r2SCAN+rVV10 gives monoclinic UO2(H2AsO4)2·H2O in C2/c a principal component of the electric field gradient at the uranium site of 108 ×10²¹ V/m², an electric field gradient asymmetry η at the uranium nucleus of 0.02, a principal component of the electric field gradient at the arsenic site of -4.08 ×10²¹ V/m², an electric field gradient asymmetry η at the arsenic nucleus of 0.61, a magnitude of CQ(As) of 30.7 MHz and a max. NQR freq. (As) of 16.2 MHz.